compound	system	method	remark	energy relative to AbCaB CbAcB stacking [meV per unit cell]
antiparallel bilayer of Sb2Te3 midway between AbCaB CbAcB and AbCaB AcBaC stacking	stacking listed bottom to top, anions in uppercase	HSE06-D3(BJ) on r2SCAN+rVV10 geometries	not checked against measurements; sensitive to the layer spacing, which this method didn't relax	47.65